First-principles data

Compound; Functional; Remark; Dissociation energy at 0 K [eV]
unimolecular decomposition BrO2⁻ → O⁻ + BrO in vacuum; ωB97M-V//ωB97X-D3(BJ); not checked against measurements; 2.96